Calculated properties

| formula | case | theory | remark | result |
|---|---|---|---|---|
| Co on the Al site at the CSL interface between Al-terminated θ-CuAl2(001) and O-terminated α-quartz SiO2(0001) | one solute atom per 1.08 nm², matched at 3:5 surface cells, rotated by 15°, SiO2 strained by 3.5% and -0.4% | r2SCAN meta-GGA | not checked against measurements; an idealized interface, with no sites tried inside the SiO2; the partner has distorted; the fracture surfaces are metastable; may depend strongly on the coverage; the conductor would break within itself first; the bare oxygen-rich face may have a lower form | free-surface segregation energy from a substitutional site in bulk CuAl2 (negative if bound) (solute on the CuAl2 fracture surface) -0.35 eV |
| W substituting for Al at the coincidence interface of Al-terminated θ-CuAl2(001) with Ti(0001) | one solute atom per 1.08 nm², matched at 3:15 surface cells, rotated by 15°, Ti strained by 0.1% and -3.6% | r2SCAN meta-GGA | not checked against measurements; an idealized interface, with no sites tried inside the Ti; the partner has distorted; the host has moments that may be an artifact; the interface was relaxed in a higher electronic state; the conductor would break within itself first; the fracture surfaces are metastable | free-surface segregation energy from a substitutional site in bulk CuAl2 (negative if bound) (solute on the CuAl2 fracture surface) 0.15 eV |
| θ-CuAl2(001)/WC-type TaN(0001) coincidence interface with Al and Ta terminations respectively, Mn on an Al site | one solute atom per 1.08 nm², matched at 3:15 surface cells, rotated by 15°, TaN strained by 0.1% and -3.7% | r2SCAN meta-GGA | not checked against measurements; an idealized interface, with no sites tried inside the TaN; the fracture surfaces are metastable; the host has moments that may be an artifact; the conductor would break within itself first | free-surface segregation energy from a substitutional site in bulk CuAl2 (negative if bound) (solute on the TaN fracture surface) -0.09 eV |